{"formula": "IrCo6Ni", "sg": "P-6m2", "case": "H_{i}⁰, 24-atom cell, from the pure elements", "xc": "PBEsol", "formation energy [eV]": -0.06}
{"formula": "Ga3N2P", "sg": "P3m1", "case": "neutral Ga vacancy (next to 1 N), 24-atom cell, from the pure elements", "xc": "PBEsol", "formation energy [eV]": 1.24}
{"formula": "Ga3AlN4", "sg": "R3m", "case": "Va_{Ga}⁰ (site 3 of 3), 32-atom cell, from the pure elements", "xc": "SevenNet-l3i5 (machine-learned potential)", "formation energy [eV]": 7.19}
{"formula": "TiFe4Zn", "sg": "F-43m", "case": "Ti_{Fe}⁰, 24-atom cell, from the pure elements", "xc": "r2SCAN+rVV10", "remark": "doubtful", "formation energy [eV]": 0.23}